DFT results

LiLaIr2H6 (Fm-3m); DFT (r2SCAN); magnetic moment per atom 0.00 μ_B/atom
F$_4$ORbSb (No. 2); DFT (r2SCAN); enthalpy of formation -2.55 eV atom⁻¹
Li3FeF6 (C2); r2SCAN+U; enthalpy of formation -2.96 eV atom⁻¹
YRh3Si2 (Imma); DFT (r2SCAN); compression modulus 188 GPa